First-principles data

| Compound | Symmetry | Case | Theory | E_surf [J/m^2] |
|---|---|---|---|---|
| NaCl-type PrAs(100) surface | - | PrAs-terminated, with PrAs beneath | r2SCAN+rVV10 | 0.83 |
| ZrNbC2(10-11) surface | R-3m, no. 166 | terminated by half a plane of Zr, with C beneath | r2SCAN | 2.81 |
| PtPb3Bi(100) surface | P42/mnm, no. 136 | Pb-terminated, with Bi and Pb beneath | r2SCAN+rVV10 | 0.57 |
| B2AsP(110) surface | I-42d, no. 122 | B2AsP-terminated, with B2AsP beneath | r2SCAN | 1.83 |